Simulation summary

HSE06 predicts that Be2Si2AsP3 in C2, #5 has a calculated band gap of 1.68 eV.
r2SCAN+rVV10 predicts that cubic thallium hexachloroplatinate (111) covered by hexagonal lithium arsenide (0001) has a work of separation of 0.733 J/m^2, a closest atomic contact across the interface of 2.23 angstrom and an interface dipole Δ of -2.33 eV.